Calculated properties

Formula & Space group & System & Functional & Specific surface energy [J/m^2] \\
\hline
orthorhombic Ag$_{2}$ZnSnTe$_{2}$S$_{2}$(112) & Fmm2 & - & r²SCAN+rVV10 & 0.4 \\
orthorhombic Sc$_{3}$Ni(010) & Pnma & no spin & r²SCAN & 1.4 \\
monoclinic ordered KHg$_{0.5}$Cd$_{0.5}$F$_{3}$(001) & P2$_{1}$/c & - & r²SCAN+rVV10 & 0.5 \\
orthorhombic LiSrAs(100) & Pnma & - & r²SCAN+rVV10 & 0.9 \\
rhombohedral LaPt$_{3}$Au$_{2}$(0001) & R3m & - & r²SCAN & 1.2 \\
hexagonal Zr$_{2}$Co$_{3}$Ga(20$\bar{2}$3) & P6$_{3}$/mmc & no spin & GGA-PBEsol & 2.3 \\
tetragonal LiTa$_{3}$Ru$_{4}$(213) & I4/mmm & - & r²SCAN & 3.0 \\
cubic Zr$_{3}$Ni$_{6}$Al$_{2}$(111) & Im$\bar{3}$m & no spin & r²SCAN & 2.3 \\